DFT results

[N12] MgCd3Hg2Se6 (P3m1): shear modulus (Hill average) = 15.45 GPa, Young's modulus (Hill average) = 41.79 GPa, elastic constant C11 = 69.28 GPa, elastic constant C12 = 39.82 GPa, elastic constant C13 = 32.42 GPa, elastic constant C33 = 77.59 GPa
[PBEsol] Ba2CaAl2As4 (C2/m, monoclinic): shear modulus (Hill average) = 27.23 GPa, Young's modulus (Hill average) = 68.10 GPa, Poisson's ratio (Hill average) = 0.250, longitudinal speed of sound in a polycrystal = 4.168 km/s, transverse speed of sound in a polycrystal = 2.405 km/s, elastic Debye temperature = 267.7 K
[PET-OMat-S (machine-learned potential)] SrTa2Pt2 (I4/mmm, tetragonal): shear modulus (Hill average) = 40.83 GPa, Young's modulus (Hill average) = 107.7 GPa, elastic constant C11 = 163.8 GPa, elastic constant C12 = 60.55 GPa, elastic constant C13 = 79.05 GPa, elastic constant C33 = 127.6 GPa
[rVV10] BiAsSeTe2 (P2/m, monoclinic): shear modulus (Hill average) = 19.74 GPa, Young's modulus (Hill average) = 49.76 GPa, highest zone-centre vibration of the computed cell = 175.2 cm⁻¹, Poisson's ratio (Hill average) = 0.261
[PET-OMat-S (machine-learned potential)] AgSn2Sb3 (Cc, monoclinic): shear modulus (Hill average) = 10.77 GPa, Young's modulus (Hill average) = 29.46 GPa, Poisson's ratio (Hill average) = 0.367, longitudinal speed of sound in a polycrystal = 3.042 km/s, transverse speed of sound in a polycrystal = 1.392 km/s, elastic Debye temperature = 142.3 K
[rVV10] Ag2N2C2SO (Pm, monoclinic): shear modulus (Hill average) = 3.68 GPa, Young's modulus (Hill average) = 10.30 GPa, highest zone-centre vibration of the computed cell = 2138 cm⁻¹, Poisson's ratio (Hill average) = 0.402, longitudinal speed of sound in a polycrystal = 2.435 km/s, transverse speed of sound in a polycrystal = 0.988 km/s
[MACE-MPA-0 (machine-learned potential)] RhCu2Al4 (I4/mmm, tetragonal): shear modulus (Hill average) = 53.22 GPa, Young's modulus (Hill average) = 140.8 GPa, elastic constant C11 = 188.4 GPa, elastic constant C12 = 92.72 GPa, elastic constant C13 = 118.3 GPa, elastic constant C33 = 158.6 GPa
[PET-OMat-S (machine-learned potential)] Ru3IrGeSi3 (R3, rhombohedral): shear modulus (Hill average) = 66.89 GPa, Young's modulus (Hill average) = 177.2 GPa, elastic constant C11 = 288.2 GPa, elastic constant C12 = 119.0 GPa, elastic constant C13 = 97.14 GPa, elastic constant C33 = 313.4 GPa
[PET-OMat-S (machine-learned potential)] Mg2Ni3PdAl2 (I4mm): shear modulus (Hill average) = 43.90 GPa, Young's modulus (Hill average) = 116.5 GPa, highest zone-centre vibration of the computed cell = 343.7 cm⁻¹, energy of mixing from MgNi2Al and MgPd2Al in the P4/mmm structure = 9.015 meV/atom, Poisson's ratio (Hill average) = 0.327, longitudinal speed of sound in a polycrystal = 5.402 km/s
[r²SCAN] Ge3P4 (P-43m, cubic): shear modulus (Hill average) = 48.20 GPa, Young's modulus (Hill average) = 115.1 GPa, elastic constant C11 = 109.9 GPa, elastic constant C12 = 39.10 GPa, elastic constant C44 = 59.28 GPa
[PET-OMat-S (machine-learned potential)] MgLaZn2In (I-4m2, tetragonal): shear modulus (Hill average) = 26.27 GPa, Young's modulus (Hill average) = 67.87 GPa, elastic constant C11 = 72.59 GPa, elastic constant C12 = 46.67 GPa, elastic constant C13 = 42.45 GPa, elastic constant C33 = 80.10 GPa
[rVV10] RhAlCl6 (C2, monoclinic): shear modulus (Hill average) = 13.66 GPa, Young's modulus (Hill average) = 34.81 GPa, Poisson's ratio (Hill average) = 0.275